DFT results

| Crystal | Functional | Height of the antimony atom over the uppermost atoms of the pristine surface [Å] | Shift of Sb from its lattice site [Å] | r(Sb–nearest Mo) [Å] | AIM atomic charge q_Sb [e] | max. host atom displacement [Å] |
|---|---|---|---|---|---|---|
| single Sb dopant replacing a host atom 4.6 Å under the Mo(100) surface | rev-vdW-DF2 | -4.57 | 0.03 | 2.78 | -0.34 | 0.09 |